Simulation summary

We ran DFT-HSE06 on an oxygen vacancy in AgBi3O2(PO4)2 [P1] (Wyckoff position 1a (0.82, 0.35, 0.01)) (remark: further charges may be stable) and found that its (2+/0) level relative to the valence band maximum is 1.98 eV and its (2+/0) level's depth below the conduction band minimum is 1.74 eV.

When Mn on Sb's site in YSbSe3 [P21/m] is calculated with r2SCAN+rVV10 with HSE06 band edges (remark: further charges may be stable), the number of unpaired spins in charge state -1 is 5.

When a dilute W solute in Ru5Si3 [Pbam] is calculated with DFT-r2SCAN (remark: it replaces Si), the solution energy E_sol at solute saturation is -0.52 eV and the ΔV is 4.8 Å³ per solute atom.

When a nickel-on-zirconium substitution in ZrO2 [Pca2_1] is calculated with r2SCAN with HSE06 band edges (remark: further charges may be stable), the spectral width of the emission at room temperature (e⁻ capture, initial q = -1) is 0.67 eV.